Computed values

compound	symmetry	case	theory	remark	result
gallium niobate (GaNbO$_4$)	#30	-	DFT (PBEsol)	-	formation energy from the elements -2.4 eV per atom
KBr2	C2/m	+4.5% biaxial strain in the (100) plane, other dimensions held	DFT (PBEsol)	-	softest optical mode frequency at q = 0 (negative if unstable) 26.07 cm^-1
AlInGa2Sb3As	Cm	-	mBJ	doubtful	CBM effective mass 0.16 m_0
CdAlBiTe	R3m	-	mBEEF	-	hole eff. mass (directional harmonic avg.) 0.065 m_0
ScIn2N3	P3m1	+2% biaxial strain in the (0001) plane	DFT (PBEsol)	-	mean atomic volume 15 Å^3/atom
TaNbCN	R3m	-	r2SCAN+SOC	-	formation energy from the elements -0.9 eV per atom
Li$_2$SiTe$_3$	#9	-	r2SCAN+D3(BJ)-ATM	-	hole eff. mass (directional harmonic avg.) 0.514 m_0
AlGa2	Fd-3m	-	r2SCAN+D3(BJ)	-	mean atomic volume 18 Å^3/atom